ordered Si0.5Ge0.5 in Pm, no. 6; Tersoff (force field); minimum optical phonon frequency ω_min at the Γ point (imaginary modes negative) 114.6 cm-1
SnSiO4 in I-4; PET-MAD-S 1.6 (machine-learned potential); cell volume per atom 18 Å³ per atom
K2NaAlF6 in Fm-3m; DFT-PBE; calculated band gap Eg 7.2 eV
Sn2TaS3Se3 in P3m1, no. 156, at 1.5 GPa; PBE+D3(BJ); D(E) averaged from about 0.2 eV below to about 0.2 eV above EF 0.232 states/eV per atom
V2ErGdO8 in I-4m2, no. 119; DFT-PBE; unit-cell edge length a 7.227 Å; c lattice constant 6.330 Å; crystal density 5.568 g/cc; ⟨dNN⟩ 1.823 Å
Sn2SiGe3 in P3m1, no. 156; PET-OMAD-S (machine-learned potential); cell volume per atom 26 Å³ per atom
HfTiSi2 in Pmm2; DFT-PBEsol; E_form -0.6 eV/atom
MoSnS4 in P-6m2, no. 187; MACE-MPA-0+D3(BJ) (machine-learned potential); E_form -0.5 eV/atom
Al2Cu2Pd2Au3 in P3m1, no. 156, +1.5% uniaxial strain along [0001]; DFT-PBEsol; D(E) averaged from about 0.2 eV below to about 0.2 eV above EF 0.343 states/eV per atom; strain energy per atom 1.484 meV atom⁻¹; σ_uniaxial (tensile > 0) 2.046 GPa
ordered Ta0.5Nb0.5N in Imm2, no. 44, +2.4% biaxial strain in the (001) plane; r2SCAN+rVV10; D(E) averaged from about 0.2 eV below to about 0.2 eV above EF 0.038 states/eV per atom
AlScGaInO6 in Cm, no. 8, +3% uniaxial strain along [010]; DFT-PBEsol; strain energy per atom 7.254 meV atom⁻¹; σ_uniaxial (tensile > 0) 7.061 GPa
orthorhombic CuSrO2, -1% biaxial strain in the (001) plane; PET-OMAD-S (machine-learned potential); strain energy per atom 1.654 meV atom⁻¹; average in-plane stress (tensile positive) -1.966 GPa
TiSr2N2I2 in I4/mmm, no. 139; DFT-PBE; calculated Eg^dir 0.477 eV
W2Re2Se7Te in Pm; r2SCAN+rVV10 (remark: doubtful: it includes the strain energy of another functional's geometry); E_form -0.4 eV/atom
SnGe3Si2N8 in Pm, no. 6, +4.5% shear strain between [001] and [010]; DFT-PBEsol; strain energy per atom 5.146 meV atom⁻¹; shear stress σs 2.971 GPa
InAlNAs in Pmm2; DFT-PBEsol (remark: without LO-TO splitting); highest phonon wavenumber at q = 0 (without LO–TO splitting) 609 cm-1